Simulation summary

methylated amorphous SiO2 (a model of SiOCH), with 2.8 Si-CH3 and 1.4 OH per nm², H2O adsorbed on a full inhibitor layer of bis(dimethylamino)dimethylsilane (bound by SiMe2(NMe2)2 + H* → SiC4H12N* + C2H7N; 0.7 per nm²), 1.45 nm² cell by ωB97M-V//r²SCAN+rVV10 (remark: r2SCAN+rVV10 missed its lab check on layers' densities and losses; one patch of a glass that a learned potential made; the slab may have a lower form) → molecular adsorption energy (negative if bound) -0.31 eV